Simulation summary

Formula	Symmetry	Case	Functional	Remark	Substitution energy [eV]
CaPdBN	P4/nmm	Ba substituting for Ca, 1 in 16	rVV10	doubtful: it includes the strain energy of another functional's geometry	1.04